Simulation summary

Crystal & Space group & System & Functional & Remark & Result & measured \\
\hline
Sn2PbSi & C2 & - & rev-vdW-DF2 & - & density of electronic states g(E) within roughly 0.2 eV on either side of the Fermi level 0.109 states/eV per atom & - \\
MgZnHfTiN4 & P2/m & -1.2% biaxial strain in the (001) plane & DFT-r2SCAN & doubtful & ⟨ε_∞⟩ 9.488; isotropically averaged refractive index n(λ → ∞) 3.080 & - \\
BaMgGa2Al & I-4m2 & - & DFT-PBEsol & - & cell volume per atom 23.2 Å^3/atom & - \\
Si4C3Ge & Pmm2 & under an applied pressure of 12 GPa & DFT-PBEsol & - & lowest optical phonon frequency at Γ (imaginary shown as negative) 135.9 cm^-1 & - \\
Al2CTe & P-4m2 & - & DFT-r2SCAN & - & density of electronic states g(E) within roughly 0.2 eV on either side of the Fermi level 0.158 states/eV per atom; average Fermi velocity 3.686 10⁵ m/s & - \\
Rb3La3S3Te2Se & Cm & on the lattice of K3La3S3Te2Se & DFT-PBEsol & without LO-TO splitting & highest phonon wavenumber at q = 0 (without LO–TO splitting) 225 cm^-1 & - \\
AgTlSe2 & R-3m & +2.4% biaxial strain in the (11-20) plane & HISS & doubtful: the cells may differ in a second way, such as a distortion that only some of them made, so their differences needn't come from the stated change & calculated E_g 0.50 eV & unstrained AgTlSe2 (phase not stated): band gap = 0.72 eV \\
Mg3CaO4 & Pmmm & - & DFT-HSE06 & - & calculated smallest direct gap 5.712 eV & - \\
Cs4CuAu2Ag & Pmm2 & - & HISS & - & cell volume per atom 43.3 Å^3/atom & - \\
BaPt2In & R-3m & - & DFT-PBEsol & - & density of electronic states g(E) within roughly 0.2 eV on either side of the Fermi level 0.410 states/eV per atom; average Fermi velocity 5.589 10⁵ m/s; arithmetic mean of the Voigt and Reuss shear moduli 27.58 GPa; Young's modulus (Voigt–Reuss–Hill average) 72.15 GPa; C11 140.9 GPa; C12 68.50 GPa & - \\
CuAl & Pm-3m & (001) in-plane biaxial strain of +0.8% & DFT-HSE06 & - & calculated E_g 0.00 eV & unstrained CuAl (body-centered orthorhombic): band gap = 0 eV (metallic, no gap) \\
ScCdGaAl & Pmmm & in the unit cell of ScZnGaAl & MS-PBEl & - & density of electronic states g(E) within roughly 0.2 eV on either side of the Fermi level 0.289 states/eV per atom; average Fermi velocity 8.013 10⁵ m/s & - \\
Sc2InAl2N5 & R-3m & - & PET-MAD-S 1.6 (machine-learned potential) & - & bulk elastic modulus 221 GPa & - \\
ordered CaSn0.5Ge0.5S2 & P2/m & in the unit cell of Ca2SnGeSe4 & GW (G0W0@HSE06) & - & calculated smallest direct gap 2.176 eV & - \\
ordered Zn0.5Hg0.5SiO3 & R3 & - & SevenNet-l3i5+D3(BJ) (machine-learned potential) & without LO-TO splitting & highest phonon wavenumber at q = 0 (without LO–TO splitting) 759 cm^-1 & - \\
V2AuCu & P4mm & - & SOGGA11 & - & cell volume per atom 14.7 Å^3/atom & - \\
Zr3BN & R-3 & - & SevenNet-l3i5 (machine-learned potential) & - & cell volume per atom 16.1 Å^3/atom & - \\
Cs2Li3I5 & C2/m & at 6 GPa & N12-SX & - & calculated E_g 4.37 eV & - \\
InGaBAlAs4 & Pm & - & DFT-r2SCAN & - & As-site bond distance averaged over the first neighbor shell 2.373 Å & - \\
Ga2S2Te & I4_1md & uniaxially strained by +3% along [100], zero transverse strain & DFT-PBEsol & - & calculated E_g 1.96 eV & - \\
Sc3Os2Au & P4/mmm & - & DFT-PBEsol & - & cell volume per atom 16.9 Å^3/atom & - \\
ordered Zr0.5Ti0.5Te2 & C2/m & uniaxially strained by +2.4% along [100], zero transverse strain & r²SCAN+D3(BJ) & - & calculated E_g 0.00 eV & - \\
InAl3Bi4 & P3m1 & - & DFT-HSE06 & - & calculated E_g 0.00 eV & - \\
BaNiSn3 & I4mm & (001) in-plane biaxial strain of +2% & DFT-PBEsol & - & calculated E_g 0.00 eV & - \\
InAlN2 & R-3m & at 10 GPa & DD-PBE0 & - & calculated smallest direct gap 3.748 eV & Al0.5In0.5N (alloy, wurtzite, P63mc): optical gap = 2.56 eV (film, sputtered on sapphire, degenerate n-type 10^20-10^21 cm-3, Burstein-Moss shifted) \\
Ca2Pt2CoNiP4 & C222 & - & DFT-PBEsol & - & magnetic moment 0.12 μB/atom & - \\
RuCuZnSn & F-43m & - & r²SCAN+SOC & - & cell volume per atom 14.8 Å^3/atom & - \\
MgBeZn2Se4 & R3m & - & LMBJ & - & directional harmonic mean hole mass ⟨1/m_h*⟩⁻¹ 0.549 m0 & - \\
ordered PbS0.25Se0.25Te0.5 & Pmm2 & - & r²SCAN+SOC & - & formation energy -0.47 eV/atom & - \\
TiMoGe2Si2 & Amm2 & +2% uniaxial strain along [001] & CHGNet 0.3.0 (machine-learned potential) & without LO-TO splitting & highest phonon wavenumber at q = 0 (without LO–TO splitting) 260 cm^-1 & - \\
Hf2CAl & R3m & - & DFT-r2SCAN & - & basal-plane resistivity due to electron-phonon scattering at 300 K 12.44 micro-ohm cm; c-axis electron-phonon resistivity at 300 K 137.5 micro-ohm cm; dimensionless electron–phonon coupling λ_el-ph 0.232; conduction-electron mean free path at 300 K 12.38 nm & - \\
TiW2Sn & Ama2 & - & HSE03 & - & density of electronic states g(E) within roughly 0.2 eV on either side of the Fermi level 0.234 states/eV per atom & - \\